First-principles data

crystal; theory; trap depth Et for the first electron [eV]; E_rel (first electron) [eV]; binding energy E_bind [eV]
three-coordinated O vacancy next to Sc and Sr dopants in HfO2 (Δμ(O) = −1 eV); r2SCAN (Freysoldt); 0.634; 1.06; 2.95